Crystal & Space group & Theory & Result \\
\hline
BaTeF6 & #225 & HSE06 & mass density 3.106 g/cm³; average distance from each atom to its closest neighbor 2.134 Å; a 9.323 Å; average nearest-neighbor distance at the 6-coordinate Ba site 2.594 Å \\
Mg2SnSiAs4 & #82 & PET-OMAD-S (machine-learned potential) & volume 25.4 Å³/atom \\
Mn2PtNi9 & #164 & LDA (VWN) & magnetic moment per atom 0.96 μB/atom \\
NiCu2 & P-3m1 & HISS & volume 11.3 Å³/atom \\